r2SCAN+rVV10 gives I5LiTl4 in R-3m, #166 an in-plane (ab) electron effective mass of 0.44 m0 and an electron effective mass along [001] of 0.35 m0.
r²SCAN gives Li2YIn in Fm-3m an average net Bader charge per Li atom of 0.82 e, an average net Bader charge per Y atom of 1.26 e and an average net Bader charge per In atom of -2.91 e.